DFT results

r2SCAN shifted to the HSE06 gap gives M-YbTaO$_{4}$ a refractive index at 589 nm in a direction 58° from the a axis of 1.94, an index of refraction for b-polarized light (589 nm) of 1.95 and a 589 nm refractive index for polarization 17° off the c-axis of 2.01.
r2SCAN shifted to the HSE06 gap predicts that BaNH in No. 63 has a n$_{a}$(589 nm) of 2.15, an index of refraction for b-polarized light (589 nm) of 2.15 and a refractive index n$_{c}$ at 589 nm of 2.10.
r2SCAN shifted to the HSE06 gap gives CuInV$_{4}$S$_{8}$ in No. 119 an ordinary refractive index at 589 nm of 2.76 and a refractive index n$_{c}$ at 589 nm of 3.59.
r2SCAN+rVV10 shifted to the HSE06 gap predicts that C$_{12}$H$_{36}$Br$_{8}$N$_{6}$O$_{2}$Pd$_{3}$ in No. 2 has a refractive index n at 15° from [010] (λ = 589 nm) of 1.84, a 589 nm refractive index for polarization 49° off the c-axis of 1.88 and a refractive index at 589 nm in a direction 44° from the a axis of 1.95.
r2SCAN shifted to the HSE06 gap gives ZnTaO$_{3}$ in No. 2 a refractive index along c* at a wavelength of 589 nm of 2.19, a n$_{a}$(589 nm) of 2.41 and an index of refraction for b-polarized light (589 nm) of 2.59.
r2SCAN+rVV10 shifted to the HSE06 gap gives Fr$_{2}$TaAt$_{6}$ in No. 139 an ordinary refractive index at 589 nm of 2.63 and a refractive index n$_{c}$ at 589 nm of 3.04.
r2SCAN+rVV10 shifted to the HSE06 gap gives BeRe$_{2}$O$_{8}$ in No. 164 an ordinary refractive index at 589 nm of 2.06 and a refractive index n$_{c}$ at 589 nm of 2.08.
r2SCAN+rVV10 shifted to the HSE06 gap gives Cs$_{3}$VO$_{3}$S in No. 11 an index of refraction for b-polarized light (589 nm) of 1.90, a refractive index at 589 nm in a direction 50° from the a axis of 1.90 and a 589 nm refractive index for polarization 40° off the c-axis of 1.98.
r2SCAN+rVV10 shifted to the HSE06 gap predicts that AsP$_{3}$ in No. 160 has an ordinary refractive index at 589 nm of 3.68 and a refractive index n$_{c}$ at 589 nm of 2.99.
r2SCAN+rVV10 shifted to the HSE06 gap predicts that Cs$_{2}$P$_{3}$ in No. 69 has a n$_{a}$(589 nm) of 3.61, an index of refraction for b-polarized light (589 nm) of 2.36 and a refractive index n$_{c}$ at 589 nm of 4.23.
r2SCAN+U shifted to the HSE06 gap predicts that rhodonite (MnSiO3) in P-1 has a refractive index at 589 nm in a direction 32° from the a axis of 1.72, a 589 nm refractive index for polarization 44° off the c-axis of 1.73 and a 589 nm refractive index for polarization 50° off the c-axis of 1.74.
r2SCAN+rVV10 shifted to the HSE06 gap gives Tl$_{2}$TeI$_{2}$Br$_{4}$ in No. 87 an ordinary refractive index at 589 nm of 2.77 and a refractive index n$_{c}$ at 589 nm of 3.29.